ωB97X-D3(BJ) run on gaseous In(NH2)3⁺, doublet, cation of: triamidoindium finished: Hirshfeld partial charge on indium = 0.87 e, lowest Hirshfeld charge on a single amido ligand = -0.10 e, highest sum of Hirshfeld atomic charges within one amido ligand = 0.32 e, Hirshfeld spin population on the In atom = 0.02, lowest Hirshfeld spin population of any NH2 ligand = 0.01, maximum Hirshfeld spin population on a single amido ligand = 0.96
ωB97X-D3(BJ) run on gaseous In(allyl)Me2, name: (allyl)dimethylindium finished: Hirshfeld partial charge on indium = 0.56 e, sum of Hirshfeld atomic charges over the allyl ligand = -0.19 e, Hirshfeld group charge of each methyl ligand = -0.19 e
ωB97X-D3(BJ) run on gaseous InH(NH2)⁺, singlet, cation of: amidohydridoindium (remark: a structure keeps a stray imaginary mode) finished: Hirshfeld partial charge on indium = 1.03 e, q_Hirshfeld(terminal H on central In) = 0.00 e, Hirshfeld charge on the NH2 ligand = -0.03 e
ωB97X-D3(BJ) run on gaseous InH2(iPr), name: dihydrido(isopropyl)indium finished: Hirshfeld partial charge on indium = 0.47 e, Hirshfeld charge on each terminal H atom bonded to the central In = -0.16 e, Hirshfeld charge q(iPr) = -0.15 e
ωB97X-D3(BJ) run on gaseous InF3(PMe3)⁻, doublet, anion of: trifluoro(trimethylphosphine)indium finished: Hirshfeld partial charge on indium = 0.28 e, Hirshfeld charge on each F atom = -0.46 e, Hirshfeld charge on the trimethylphosphine ligand = 0.09 e, Hirshfeld spin population on the In atom = 0.75, Hirshfeld spin population on each F atom = 0.08, sum of Hirshfeld atomic spin populations over the PMe3 ligand = 0.01
ωB97X-D3(BJ) run on gaseous InF(NH2)2⁺, doublet, cation of: diamidofluoroindium finished: Hirshfeld partial charge on indium = 0.98 e, Hirshfeld partial charge on fluorine = -0.29 e, lowest Hirshfeld charge on a single amido ligand = -0.04 e, highest sum of Hirshfeld atomic charges within one amido ligand = 0.36 e, Hirshfeld spin population on the In atom = 0.03, Hirshfeld spin population on the F atom = 0.00
ωB97X-D3(BJ) run on gaseous InCl2(NSi2H6)⁻, doublet, anion of: dichloro(disilylamido)indium finished: Hirshfeld partial charge on indium = 0.33 e, Hirshfeld charge on each Cl atom = -0.38 e, Hirshfeld charge on the disilylamido ligand = -0.56 e, Hirshfeld spin population on the In atom = 0.69, Hirshfeld spin population on each Cl atom = 0.10, Hirshfeld spin population on the disilylamido ligand = 0.11
ωB97X-D3(BJ) run on gaseous InCl3(CO)⁻, doublet, anion of: carbonyltrichloroindium (remark: the ion is at best metastable) finished: Hirshfeld partial charge on indium = 0.44 e, Hirshfeld charge on each Cl atom = -0.38 e, Hirshfeld (stockholder) charge of bound CO = -0.30 e, Hirshfeld spin population on the In atom = 0.23, Hirshfeld spin population on each Cl atom = 0.06, Hirshfeld spin population of the CO ligand = 0.65
ωB97X-D3(BJ) run on gaseous InMe(OiPr)⁺, singlet, cation of: isopropoxo(methyl)indium finished: Hirshfeld partial charge on indium = 0.95 e, methyl ligand charge (Hirshfeld) = 0.07 e, Hirshfeld charge of the isopropoxy group = -0.03 e
ωB97X-D3(BJ) run on gaseous InH2(OiPr), name: dihydrido(isopropoxo)indium finished: Hirshfeld partial charge on indium = 0.56 e, Hirshfeld charge on each terminal H atom bonded to the central In = -0.13 e, Hirshfeld charge of the isopropoxy group = -0.31 e
ωB97X-D3(BJ) run on gaseous InH(OiPr), name: hydrido(isopropoxo)indium finished: Hirshfeld partial charge on indium = 0.41 e, q_Hirshfeld(terminal H on central In) = -0.13 e, Hirshfeld charge of the isopropoxy group = -0.28 e, Hirshfeld spin population on the In atom = 0.67, Hirshfeld spin density on the terminal H of the central In atom = 0.18, Hirshfeld fragment spin of the propan-2-olato ligand = 0.15
ωB97X-D3(BJ) run on gaseous InH3(C2H4)⁻, doublet, anion of: (ethylene)trihydridoindium finished: Hirshfeld partial charge on indium = 0.13 e, Hirshfeld charge on each terminal H atom bonded to the central In = -0.23 e, Hirshfeld charge of the ethene ligand = -0.44 e, Hirshfeld spin population on the In atom = 0.11, lowest net Hirshfeld spin on a single-atom hydrogen ligand of the indium center = 0.00, highest Hirshfeld spin population of any monatomic H ligand on the central In atom = 0.03
ωB97X-D3(BJ) run on gaseous InCpCl2, name: dichloro(cyclopentadienyl)indium finished: Hirshfeld partial charge on indium = 0.60 e, charge on the Cp moiety from Hirshfeld population analysis = -0.08 e, minimum Hirshfeld charge on a single Cl atom = -0.28 e, most positive chlorine Hirshfeld atomic charge = -0.25 e
ωB97X-D3(BJ) run on gaseous InMe2(Me-amd)⁻, doublet, rearranged, anion of: (N,N'-dimethylacetamidinato)dimethylindium (remark: the ion is at best metastable) finished: Hirshfeld partial charge on indium = 0.23 e, Hirshfeld spin population on the In atom = 0.70
ωB97X-D3(BJ) run on gaseous InF2Cl, name: chlorodifluoroindium finished: Hirshfeld partial charge on indium = 0.87 e, Hirshfeld charge on each F atom = -0.34 e, Hirshfeld partial charge on chlorine = -0.20 e
ωB97X-D3(BJ) run on gaseous InMe(NHMe), name: methyl(methylamido)indium finished: Hirshfeld partial charge on indium = 0.41 e, methyl ligand charge (Hirshfeld) = -0.17 e, Hirshfeld charge on the methylamido ligand = -0.25 e, Hirshfeld spin population on the In atom = 0.72, sum of Hirshfeld atomic spin populations over the methyl ligand = 0.20, Hirshfeld spin population on the methylamido ligand = 0.08
ωB97X-D3(BJ) run on gaseous InCl(NMe2)⁺, singlet, in loosely held pieces, cation of: chloro(dimethylamido)indium finished: Hirshfeld partial charge on indium = 0.54 e, Hirshfeld partial charge on chlorine = -0.35 e
ωB97X-D3(BJ) run on gaseous In(CF3)3⁻, doublet, anion of: tris(trifluoromethyl)indium finished: Hirshfeld partial charge on indium = 0.19 e, Hirshfeld charge on each trifluoromethyl ligand = -0.40 e, Hirshfeld spin population on the In atom = 0.74, Hirshfeld spin population on each trifluoromethyl ligand = 0.09
ωB97X-D3(BJ) run on gaseous InBr3(SMe2)⁻, doublet, anion of: tribromo(dimethyl sulfide)indium finished: Hirshfeld partial charge on indium = 0.22 e, minimum Hirshfeld charge on a single Br atom = -0.42 e, most positive bromine Hirshfeld atomic charge = -0.40 e, Hirshfeld charge on the dimethyl sulfide ligand = 0.03 e, Hirshfeld spin population on the In atom = 0.53, lowest integrated spin density on a single Br atom (Hirshfeld partitioning) = 0.14
ωB97X-D3(BJ) run on gaseous In(NEtMe)2⁺, singlet, cation of: bis(ethylmethylamido)indium (remark: the ion is at best metastable) finished: Hirshfeld partial charge on indium = 0.81 e, Hirshfeld charge on each ethylmethylamido ligand = 0.10 e
ωB97X-D3(BJ) run on gaseous InMe(OEt), name: ethoxo(methyl)indium finished: Hirshfeld partial charge on indium = 0.44 e, methyl ligand charge (Hirshfeld) = -0.13 e, net Hirshfeld charge on the ethoxide ligand = -0.32 e, Hirshfeld spin population on the In atom = 0.65, sum of Hirshfeld atomic spin populations over the methyl ligand = 0.23, sum of Hirshfeld atomic spin populations over the ethoxide ligand = 0.13
ωB97X-D3(BJ) run on gaseous InF3(py)⁺, doublet, in loosely held pieces, cation of: trifluoro(pyridine)indium finished: Hirshfeld partial charge on indium = 0.99 e, minimum Hirshfeld charge on a single F atom = -0.34 e, most positive fluorine Hirshfeld atomic charge = -0.29 e, Hirshfeld spin population on the In atom = 0.00, Hirshfeld spin population on each F atom = 0.00
ωB97X-D3(BJ) run on gaseous InMe2(CH2tBu), name: dimethyl(neopentyl)indium finished: Hirshfeld partial charge on indium = 0.57 e, Hirshfeld group charge of each methyl ligand = -0.20 e, Hirshfeld charge on the neopentyl ligand = -0.16 e
ωB97X-D3(BJ) run on gaseous InMe2(NC4H8), name: dimethyl(pyrrolidino)indium finished: Hirshfeld partial charge on indium = 0.59 e, Hirshfeld group charge of each methyl ligand = -0.17 e, Hirshfeld charge on the pyrrolidino ligand = -0.25 e